First-principles data

r2SCAN meta-GGA gives K2Se (space group Fdd2, orthorhombic) an εs of 7.
DFT (PBEsol) gives WNbGe2 (space group P-6m2, hexagonal) a V/N of 16 A^3/atom.
DFT (PBEsol) gives Ru3AgCu2 (space group P4/mmm) a density of states within about 0.2 eV of the Fermi energy of 1.415 states/eV per atom, a G_Hill of 60.78 GPa, a Hill-averaged Young's modulus of 167.3 GPa, an elastic stiffness constant C11 of 302.1 GPa, an elastic stiffness constant C12 of 243.5 GPa and an elastic stiffness constant C13 of 179.6 GPa.
HSE06 hybrid DFT predicts that ordered Mg0.5Cd0.5SiAs2 (space group I-4, tetragonal) has a formation energy from the elements of -0.3 eV atom⁻¹.